Within DFT-r2SCAN, PtOsCe2 [No. 38] is found to have a volume of 22 Å^3/atom.
Within DFT-r2SCAN, CrAuS4 [No. 10] is found to have a volumetric mass density of 5.35 g/cm^3, an energy above the convex hull of competing phases of 55 meV per atom and an E_coh of 3.57 eV atom⁻¹.
Within r²SCAN+rVV10, YKTe2 [No. 166] (remark: without LO-TO splitting) is found to have a maximum zone-center phonon frequency (no LO-TO splitting) of 186 1/cm.
Ni2CaSi2 [No. 139] was studied in DFT-r2SCAN, where its charge-current spin polarization Pj (majority spin positive) equals 0.0 %, its ωp,min over all directions equals 5.42 eV, its largest principal value of the plasma frequency tensor equals 5.48 eV, its resistivity scaling figure of merit ρ0 × λ equals 9.6 10⁻¹⁶ Ω m², its best-axis resistivity scaling figure of merit ρ0 × λ equals 8.9 10⁻¹⁶ Ω m² and its (ρλ)_max (worst axis) equals 11.4 10⁻¹⁶ Ω m².